First-principles data

- B2 Ca1 Se6 (space group Cmce): r2SCAN+rVV10 shifted to the HSE06 gap refractive index n_a at 589 nm 2.89, b-axis refractive index at 589 nm 2.55, RI at 589 nm (along c) 2.63
- As1 I3 Zn3 (space group Pm): r2SCAN+rVV10 shifted to the HSE06 gap n(589 nm) at 25° from the a axis 2.52, n (λ = 589 nm, E at 25° to c) 2.54, b-axis refractive index at 589 nm 2.55
- TlGdZnSe3 (space group Cmcm): r2SCAN+rVV10 shifted to the HSE06 gap refractive index n_a at 589 nm 2.90, b-axis refractive index at 589 nm 2.83, RI at 589 nm (along c) 2.84
- Ca1 Cd1 Cl5 Rb1 (space group C2/c): r2SCAN+rVV10 shifted to the HSE06 gap n(589 nm) at 10° from the a axis 1.65, b-axis refractive index at 589 nm 1.66, refractive index approximately perpendicular to (001) at a wavelength of 589 nm 1.68
- C2H4AlCl4Cu (space group Pna2_1): r2SCAN+rVV10 shifted to the HSE06 gap refractive index n_a at 589 nm 1.71, b-axis refractive index at 589 nm 1.73, RI at 589 nm (along c) 1.67
- BaAg2PdF6 (space group C2/m): r2SCAN shifted to the HSE06 gap n(589 nm) at 56° from the a axis 1.65, b-axis refractive index at 589 nm 1.72, n (λ = 589 nm, E at 32° to c) 1.74
- As2 Au3 K2 Rb1 (space group R-3m): r2SCAN+rVV10 shifted to the HSE06 gap refractive index for 589 nm light polarised normal to the c axis 4.24, RI at 589 nm (along c) 3.34
- ScPSe4 (space group P-1): r2SCAN+rVV10 shifted to the HSE06 gap n (λ = 589 nm, E at 28° to c) 2.76, n(589 nm) at 23° from the b axis 3.02, refractive index n for 589 nm light polarised nearly normal to the b–c plane 3.27
- Br8 Pb3 Rb2 (space group C2/m): r2SCAN+rVV10 shifted to the HSE06 gap refractive index n_a at 589 nm 1.97, n(589 nm, E ⊥ ab) 1.99, b-axis refractive index at 589 nm 2.00
- Ba8HfTi7O24 (space group I4mm): r2SCAN shifted to the HSE06 gap refractive index for 589 nm light polarised normal to the c axis 2.30, RI at 589 nm (along c) 2.25
- C10H10AuClN2S2 (space group C2/c): r2SCAN+rVV10 shifted to the HSE06 gap b-axis refractive index at 589 nm 1.83, n (λ = 589 nm, E at 15° to c) 2.02, n(589 nm) at 22° from the a axis 2.41
- Br1 Cs1 F3 Sb1 (space group P-1): r2SCAN shifted to the HSE06 gap n(589 nm) at 48° from the a axis 1.66, n(589 nm) at 34° from the b axis 1.83, n (λ = 589 nm, E at 27° to c) 1.84
- Sb3O6TeCl (space group Cm): r2SCAN+rVV10 shifted to the HSE06 gap n (λ = 589 nm, E at 54° to c) 1.91, n(589 nm) at 22° from the a axis 1.97, b-axis refractive index at 589 nm 2.11
- B5 Li1 O10 Pb2 (space group P2_1/m): r2SCAN shifted to the HSE06 gap n (λ = 589 nm, E at 53° to c) 1.85, n(589 nm) at 35° from the a axis 1.85, b-axis refractive index at 589 nm 1.87
- Br1 O3 Sc1 Sr2 (space group P4/nmm): r2SCAN+rVV10 shifted to the HSE06 gap refractive index for 589 nm light polarised normal to the c axis 1.92, RI at 589 nm (along c) 1.94
- RbAgNpBr6 (space group P-31c): r2SCAN+rVV10 shifted to the HSE06 gap refractive index for 589 nm light polarised normal to the c axis 1.93, RI at 589 nm (along c) 1.87